DFT results

crystal, space group, method, remark, highest-frequency Γ mode without LO–TO splitting [cm-1]
Ca2AlBiO6, R3, r2SCAN, without LO-TO splitting, 624